Crystal & Symmetry & Method & Result \\
\hline
Cs₂KMoBr₆ & Fm-3m & r2SCAN+U+rVV10 & average partial charge on cesium by Bader partitioning 0.88 e; average partial charge on potassium by Bader partitioning 0.82 e; average partial charge on molybdenum by Bader partitioning 1.57 e; average partial charge on bromine by Bader partitioning -0.69 e \\
Ba(BF₄)(PF₆) & P-62m & r2SCAN & average partial charge on barium by Bader partitioning 1.83 e; average partial charge on boron by Bader partitioning 2.53 e; average partial charge on phosphorus by Bader partitioning 4.01 e; average partial charge on fluorine by Bader partitioning -0.84 e \\
Y₂Fe₂Al & Immm & r2SCAN & average partial charge on yttrium by Bader partitioning 1.45 e; average partial charge on iron by Bader partitioning -1.40 e; average partial charge on aluminum by Bader partitioning -0.09 e \\
YbMnO3 & P63cm & r2SCAN+U & average partial charge on ytterbium by Bader partitioning 2.17 e; average partial charge on manganese by Bader partitioning 1.79 e; average partial charge on oxygen by Bader partitioning -1.32 e \\
Na4MgSi2Se6 & C2 & r2SCAN & average partial charge on sodium by Bader partitioning 0.86 e; average partial charge on magnesium by Bader partitioning 1.68 e; average partial charge on silicon by Bader partitioning 1.69 e; average partial charge on selenium by Bader partitioning -1.42 e \\
Co₃PdPt₄ & Cmmm & r2SCAN & average partial charge on cobalt by Bader partitioning 0.64 e; average partial charge on palladium by Bader partitioning -0.03 e; average partial charge on platinum by Bader partitioning -0.47 e \\
AgAl₂O₂(AsO₄) & C2/c & r2SCAN & average partial charge on silver by Bader partitioning 0.72 e; average partial charge on aluminum by Bader partitioning 2.59 e; average partial charge on arsenic by Bader partitioning 2.90 e; average partial charge on oxygen by Bader partitioning -1.47 e \\
Y8C3S & R-3m & r2SCAN+rVV10 & average partial charge on yttrium by Bader partitioning 1.22 e; average partial charge on carbon by Bader partitioning -2.45 e; average partial charge on sulfur by Bader partitioning -1.82 e \\